First-principles data

| crystal | case | theory | remark | energy required to break up into separate 3- and 2-atom clusters on the surface [eV] |
|---|---|---|---|---|
| a 5-atom Ni cluster on θ-TaN(0001), with a full layer of NH in the places of the next N | lowest form found, unreacted with the surface | RPBE | the same calculation in r2SCAN+rVV10 missed its lab check; a lower flat form between the capping groups may have been missed; a much lower form may have been missed; rests on an intact structure that is metastable against reacting with the surface; the flat form may be barely stable, or a saddle; an idealized termination | 0.38 |